{"formula": "NbPd14Au", "sg": "P4/mmm", "xc": "DFT-r2SCAN", "mean Nb Bader volume [Å3]": 12.4, "mean Pd Bader volume [Å3]": 15.3, "mean Au Bader volume [Å3]": 16.8}
{"formula": "Pd3Zn3Si", "sg": "R-3m", "xc": "DFT-r2SCAN", "mean Pd Bader volume [Å3]": 17.5, "mean Zn Bader volume [Å3]": 12.8, "mean Si Bader volume [Å3]": 15.2}
{"formula": "CaScO(BO3)", "sg": "Pnma", "xc": "DFT-r2SCAN", "mean Ca Bader volume [Å3]": 11.5, "mean Sc Bader volume [Å3]": 8.6, "mean B Bader volume [Å3]": 1.6, "mean O Bader volume [Å3]": 14.8}
{"formula": "BaNi(CO3)2", "sg": "R-3", "xc": "r2SCAN+U", "mean Ba Bader volume [Å3]": 23.9, "mean Ni Bader volume [Å3]": 8.8, "mean C Bader volume [Å3]": 3.3, "mean O Bader volume [Å3]": 13.9}
{"formula": "Rb3K3NiBr8", "sg": "R-3m", "xc": "r2SCAN+U+rVV10", "mean Rb Bader volume [Å3]": 28.6, "mean K Bader volume [Å3]": 22.0, "mean Ni Bader volume [Å3]": 12.0, "mean Br Bader volume [Å3]": 42.0}
{"formula": "Mg2CdZn2S5", "sg": "I-4m2", "xc": "DFT-r2SCAN", "mean Mg Bader volume [Å3]": 6.3, "mean Cd Bader volume [Å3]": 20.1, "mean Zn Bader volume [Å3]": 13.5, "mean S Bader volume [Å3]": 31.8}
{"formula": "alpha-NaCaAlF6", "xc": "DFT-r2SCAN", "mean Na Bader volume [Å3]": 8.2, "mean Ca Bader volume [Å3]": 12.0, "mean Al Bader volume [Å3]": 3.0, "mean F Bader volume [Å3]": 15.1}
{"formula": "La2Pt2Ga", "sg": "Cmmm", "xc": "DFT-r2SCAN", "mean La Bader volume [Å3]": 22.0, "mean Pt Bader volume [Å3]": 25.3, "mean Ga Bader volume [Å3]": 26.2}
{"formula": "K2ErBiTe4", "sg": "P2/m", "xc": "r2SCAN+rVV10", "mean K Bader volume [Å3]": 22.5, "mean Er Bader volume [Å3]": 17.3, "mean Bi Bader volume [Å3]": 26.2, "mean Te Bader volume [Å3]": 48.6}
{"formula": "CrNi14Zn", "sg": "P4/mmm", "xc": "DFT-r2SCAN", "mean Cr Bader volume [Å3]": 9.8, "mean Ni Bader volume [Å3]": 10.9, "mean Zn Bader volume [Å3]": 10.3}
{"formula": "AcThPt2", "sg": "R-3m", "xc": "DFT-r2SCAN", "mean Ac Bader volume [Å3]": 25.3, "mean Th Bader volume [Å3]": 22.2, "mean Pt Bader volume [Å3]": 32.0}
{"formula": "Rb3Bi2PuS6", "sg": "C2/m", "xc": "r2SCAN+rVV10", "mean Rb Bader volume [Å3]": 27.6, "mean Bi Bader volume [Å3]": 22.4, "mean Pu Bader volume [Å3]": 21.1, "mean S Bader volume [Å3]": 32.0}